Crystal & System & Functional & Smallest-magnitude principal value of the ¹⁴N hyperfine tensor [MHz] & ¹⁴N principal hyperfine coupling constant (middle by magnitude) [MHz] & A(¹⁴N) principal value (largest in magnitude) [MHz] & Core polarisation term of the ¹⁴N isotropic HFCC [MHz] \\
\hline
β-silicon nitride & substitutional yttrium on the silicon site, charge +1, spin 1, about Cs symmetry, nucleus: N with 2 Si at 1.78 Å, with the most spin & HSE06 & -2.37 & 54.6 & 55.0 & -37.8 \\
wurtzite aluminum nitride & antisite aluminum on the nitrogen sublattice, charge 0, spin 1, about C3v symmetry, nucleus: N with 4 Al at 1.85 to 1.90 Å, 3.1 Å from the atom with the most spin, mean of 3 alike & HSE06 & 0.80 & 0.90 & 2.04 & -0.31 \\